DFT results

formula	symmetry	theory	remark	result
InTa2Se4	R-3m	r2SCAN	the magnetic order is undecided	maximum magnetic moment on an individual atom 0.09 μ_B; magnetic polarization J 0.03 T; Fermi-level spin polarization magnitude 24 %; E(lowest non-FM order) − E(FM) 0.0 meV per magnetic atom
Ta2NbN5	Cmcm	Meep, on r2SCAN with the gap of HSE06	-	wire-grid extinction ratio (ER) at λ = 248 nm 44.4 dB; TM transmittance of the wire-grid polarizer at 248 nm 40 %